Simulation summary

According to harmonic transition-state theory on RPBE//rev-vdW-DF2, the surface reaction OC(O)CFO_ads → CFC(O)O_ads + O_ads on single-crystal Ir(100) has a lg(k_fwd/s⁻¹) at 200 °C of -0.8, a lg(k_fwd/s⁻¹) at 300 °C of 1.4, a lg(k_fwd/s⁻¹) at 400 °C of 3.0 and a log10 of the reverse reaction rate per site in s⁻¹ at unit coverages and 300 °C of 3.0.
According to ωB97M-V with measured sublimation enthalpies, the reaction NiCp(NO)(g) + 4 N2O(g) → Ni(s) + 5 CO(g) + 5/2 H2(g) + 9/2 N2(g) (remark: this method missed its lab check) has a ΔH_rxn(298 K) of -12.02 eV.
At the HSE06 hybrid DFT level, the point defect Bi_As in α-diarsenic tritelluride (on the 4i site with 3 Te neighbours at a mean 2.67 Å, with the pure elements as reservoirs) (remark: not checked against measurements) shows a formation energy with the Fermi level at midgap of -0.52 eV, an equilibrium charge state for a mid-gap Fermi level of 0.00 e and a defect formation energy of the 0 charge state for EF at the valence band edge of -0.52 eV.
According to rev-vdW-DF2, Ni_2 on clean rutile TiO₂(110) (lowest form found, unreacted with the surface) (remark: the same calculation in r2SCAN+rVV10 missed its lab check; depends on the slab's thickness) has an energy per atom to break the cluster up completely into isolated adatoms on the surface of 0.15 eV, a dissociation energy for loss of one atom as an isolated adatom of 0.30 eV and a formation energy per atom relative to the bulk metal of 1.98 eV.
At the r2SCAN meta-GGA level, an O atom (bonded to 2 In and 2 Zn; 3.33 Å from the defect) at an O vacancy holding one H (charge -1; as H on metal; the missing O was bonded to 5 Zn; nearest metals Zn at 1.8 Å, Zn at 1.9 Å, Zn at 2.1 Å, Zn at 2.2 Å and Zn at 2.3 Å) in non-crystalline In-Zn oxide of metal composition In:Zn = 1:2 (remark: such values missed their lab check; a learned potential made the glass; it may ionize in a larger cell; metals trap two of the electrons, and in HSE06 such forms are almost never as stable as charge +1) shows an oxygen-17 quadrupolar coupling C_Q of 1.00 MHz and a ηQ of 0.60.
At the LAK on r2SCAN geometries level, a Zn atom (bonded to 5 O; 3.43 Å from the defect) at an O vacancy holding one H (charge -1; as H on metal; the missing O was bonded to 3 In and 1 Zn; nearest metals In at 2.0 Å, In at 2.0 Å, Zn at 2.3 Å, In at 2.5 Å and In at 3.7 Å) in amorphous In-Ga-Zn oxide (In:Ga:Zn = 5:1:3) (remark: such values missed their lab check; a learned potential made the glass; it may ionize in a larger cell; metals trap two of the electrons, and in HSE06 such forms are almost never as stable as charge +1) shows a ⁶⁷Zn quadrupolar coupling constant C_Q of 12.9 MHz.
At the r2SCAN+rVV10//rev-vdW-DF2 level, the reaction AlI₂* + NiCl₂* → AlClI₂* + NiCl* on the Al-terminated NiAl(100) surface (remark: this method puts whole depositions too far uphill; an adsorbate has partly split) shows an energy of reaction with all species adsorbed separately of -0.05 eV.
According to transition-state theory on r2SCAN+rVV10, the reaction Zn-O + H2S → Zn-SH + H-O of one molecule with one Zn-O bond in a-InGaZnO₄ (at one 1.92 Å bond picked as typical, with the attacked Zn bonded to 4 O, and the leaving O to 1 Ga, 1 Zn and 1 In at angles of 110° and 113° to the bond) (remark: not checked against measurements; a learned potential made the glass; other bonds change too; the search is unsure in glasses with a metal; no tunnelling or back reaction) has a log10 of the first-order rate constant in s⁻¹ at 400 °C for a molecule adjacent to the bond of 10.8, a log10(r/s⁻¹) for the per-bond rate r at 400 °C and an equilibrium gas pressure of 1 bar of -26.9, a log10 of the first-order rate constant in s⁻¹ at 900 °C for a molecule adjacent to the bond of 11.8 and a log10(r/s⁻¹) for the per-bond rate r at 900 °C and an equilibrium gas pressure of 1 bar of -13.6.
At the HSE06-D3//r2SCAN+rVV10 level, GaEt3 adsorbed on hydroxylated monoclinic HfO2(001), with 7.6 bridging OH per nm² (coverage 0.95 per nm², intact) (remark: not checked against measurements) shows an E_ads (negative for stable adsorption) of -1.50 eV.
According to r2SCAN+rVV10, a single Ta adatom on monolayer h-BN under 1.5% of biaxial tension (remark: the program warned about an electronic state; functionals disagree on its spin) has a shortest distance to an N atom at the most stable adsorption site of 2.28 angstrom, a vertical adatom height in the most favourable adsorption site, referenced to the clean surface's outermost atom of 2.28 angstrom, a net atomic charge from Bader analysis at the most stable site of 0.31 e and a magnitude of the adatom's Hirshfeld magnetic moment (spin only) at the lowest-energy site of 4.14 μB.
According to RPBE//rev-vdW-DF2, the reaction of WCl₅(g) with 5 SiH(CH₃)₃(g) to give W(s), 5 SiCl(CH₃)₃(g) and 5/2 H₂(g) (remark: this method missed its lab check, putting depositions too far uphill) has an electronic reaction energy ΔEr of -3.94 eV, a reaction free energy ΔG(T = 200 °C, pi = 1 bar for each gas) of -4.59 eV, a reaction free energy ΔG(T = 300 °C, pi = 1 bar for each gas) of -4.71 eV and a reaction free energy ΔG(T = 400 °C, pi = 1 bar for each gas) of -4.84 eV.
At the r2SCAN molecular dynamics level, the recoil ejection of SiI from the surface of (111) face of silicon with I at a coverage of 5.2 nm⁻² substituting for H in an original termination of one H per outermost atom (kick along the outward normal to the group SiI as a whole, which has 3 Si-Si bonds to the surface and whose Si lies 2.45 Å below the highest atom, 1.15 nm² cell at 0 K, one trajectory after a recoil of 29.17 eV, the departing fragment being the kicked atoms with any ligands that hung on them, less any that have broken away) shows a sphere-projected magnetic moment of the leaving fragment at 8.77 fs of 0.00 μB, a sphere-projected magnetic moment of the leaving fragment at 17.8 fs of 0.00 μB, a sphere-projected magnetic moment of the leaving fragment at 26.93 fs of 0.00 μB, a sphere-projected magnetic moment of the leaving fragment at 36.19 fs of 0.00 μB, a sphere-projected magnetic moment of the leaving fragment at 45.59 fs of 0.00 μB and a sphere-projected magnetic moment of the leaving fragment at 55.16 fs of 0.13 μB.